First-principles data

ordered In0.75Al0.25N (Pm, #6)
functional: LAK
hole mass (harmonic mean over directions): 0.331 m_e

AlSi2NbO8 (I-4m2, #119)
functional: GGA-PBEsol
hole mass (harmonic mean over directions): 1.891 m_e

ordered Sn0.25Si0.75 (P3m1, #156)
functional: GFN1-xTB (tight binding)
shear modulus (Hill average): 30.97 GPa
Young's modulus (Hill average): 81.52 GPa
elastic constant C11: 116.4 GPa
elastic constant C12: 51.39 GPa
elastic constant C13: 45.33 GPa
elastic constant C33: 151.4 GPa

Sc2InGaSe6 (P-6m2)
functional: MACE-MPA-0 (machine-learned potential)
shear modulus (Hill average): 12.87 GPa
Young's modulus (Hill average): 35.81 GPa
elastic constant C11: 73.97 GPa
elastic constant C12: 61.83 GPa
elastic constant C13: 40.24 GPa
elastic constant C33: 69.56 GPa